1. Cr2GaN [R3m]: OFR2 (remark: doubtful: it includes the strain energy of another functional's geometry) energy relative to the P63/mmc structure 31.49 meV/atom
2. Pt2Sn3 [R-3c]: LDA (remark: doubtful: it includes the strain energy of another functional's geometry) energy relative to the P63/mmc structure 70.18 meV/atom
3. monoclinic InSe: HSE06+D3(BJ) (remark: doubtful: it includes the strain energy of another functional's geometry) energy relative to the P63/mmc structure -4.60 meV/atom
4. cubic LiS [Fm-3m, No. 225]: HSE06 (remark: doubtful: it includes the strain energy of another functional's geometry) energy relative to the P63/mmc structure 631.5 meV/atom
5. rocksalt MoN: SevenNet-0 (machine-learned potential) energy relative to the P63/mmc structure 237.6 meV/atom
6. hexagonal TiO2 [P6222, No. 180], started as P3221: GFN1-xTB (tight binding) energy relative to the P63/mmc structure -11.39 meV/atom
7. γ′-TiNi3: TPSS (remark: doubtful: it includes the strain energy of another functional's geometry) energy relative to the P63/mmc structure 17.45 meV/atom
8. orthorhombic CaCuBi [Pnma, No. 62]: PBEsol+D3 (remark: doubtful: it includes the strain energy of another functional's geometry) energy relative to the P63/mmc structure -5.32 meV/atom
9. Ni2In [P-3m1]: LDA (remark: doubtful: it includes the strain energy of another functional's geometry) energy relative to the P63/mmc structure -24.75 meV/atom
10. Mn3Sn [Pm-3n]: SevenNet-0 (machine-learned potential) (remark: not the ground state) energy relative to the P63/mmc structure 49.16 meV/atom
11. tetragonal CaTl2Bi2 [I4/mmm, No. 139]: LDA (remark: doubtful: it includes the strain energy of another functional's geometry) energy relative to the P63/mmc structure -43.92 meV/atom
12. tetragonal MgYAu2 [P4/mmm, No. 123]: PBEsol+SOC (remark: doubtful: it includes the strain energy of another functional's geometry) energy relative to the P63/mmc structure 60.52 meV/atom
13. 1T-TaTe2 [P-3m1, No. 164]: LDA (VWN) (remark: doubtful: it includes the strain energy of another functional's geometry) energy relative to the P63/mmc structure 12.76 meV/atom
14. IrSb [Fm-3m]: HSE06 (remark: doubtful: it includes the strain energy of another functional's geometry) energy relative to the P63/mmc structure 459.4 meV/atom
15. V3Al [Cmcm]: LDA (remark: doubtful: it includes the strain energy of another functional's geometry) energy relative to the P63/mmc structure -98.56 meV/atom
16. BaSn [R-3m]: LDA (remark: doubtful: it includes the strain energy of another functional's geometry) energy relative to the P63/mmc structure 190.2 meV/atom